formula; space group; functional; mean atoms-in-molecules (AIM) basin volume for Rh [Å^3]; mean atoms-in-molecules (AIM) basin volume for Ta [Å^3]; mean atoms-in-molecules (AIM) basin volume for Te [Å^3]
Ta2RhTe6; C2/m; r2SCAN+rVV10; 17.3; 15.9; 31.5